Carbon incorporated on the oxygen sublattice in HfO₂ [Pca2₁] (on O bonded to 4 Hf at 2.18 Å on average, magnetization 0 μB per cell at charge +6 and 1 μB per cell at charge +5, not the lowest-energy form at charge +6) was studied in DD-r2SCAN (remark: it has rearranged away from the named sites; one charge is never the lowest (negative U); an unsure charge correction; a lower structure may be missing; such barriers missed their lab check, and real ones can be far lower), where its classical hole-capture energy barrier from the crossing of the configuration-coordinate curves, initial charge +5 equals 0.00 eV and its activation barrier for capture of a hole at charge +5, Marcus model equals 0.00 eV. Silicon incorporated on the aluminum sublattice in theta-Al₂O₃ (4-coordinate Al site, mean Al–O bond length 1.77 Å, spin-only moments 1 μB (charge 0) and 0 μB (charge -1)) was studied in HSE06 (remark: one charge is never the lowest (negative U); such barriers missed their lab check, and real ones can be far lower), where its classical electron trapping barrier from configuration-coordinate potential energy curves, defect charge 0 before capture equals 0.25 eV. A substitutional sulfur impurity paired with a substitutional platinum impurity in diamond cubic Si (total magnetic moment 1 μB for q = +1 and 2 μB for q = 0) was studied in HSE06 (remark: the spin is unsure; the carrier changes its orbital on the way; from an extrapolated curve; such barriers missed their lab check, and real ones can be far lower), where its classical hole-capture energy barrier from the crossing of the configuration-coordinate curves, initial charge 0 equals 0.65 eV. Within HISS, oxygen incorporated on the nitrogen sublattice in wurtzite AlN (total magnetic moment 1 μB for q = 0 and 0 μB for q = -1) (remark: one charge is never the lowest (negative U); one vibration describes it poorly; such barriers missed their lab check, and real ones can be far lower) is found to have a classical electron trapping barrier from configuration-coordinate potential energy curves, defect charge 0 before capture of 0.11 eV and an Eb (Marcus), electron capture, q = 0 of 0.04 eV.